First-principles data

CsCl-type CsBr by r2SCAN+D3(BJ) => volume per atom 39 Å³/atom